Calculated properties

compound & symmetry & system & functional & result \\
\hline
Cu$_2$S & P4$_3$2$_1$2, #96 & Zn on the Cu site, under the most favorable growth conditions for the defect & r2SCAN with HSE06 band edges & energy of defect formation with the Fermi level at the gap centre 1.20 eV \\
CaIn$_2$O$_4$ & Fd-3m, #227 & H interstitial, under the most favorable growth conditions for the defect & r2SCAN with HSE06 band edges & defect formation energy ΔH$_D$,q (q = +1, E$_F$ = E$_V$) -1.45 eV; defect formation energy ΔH$_D$,q (q = 0, E$_F$ = E$_V$) 2.06 eV; defect formation energy ΔH$_D$,q (q = -1, E$_F$ = E$_V$) 6.36 eV \\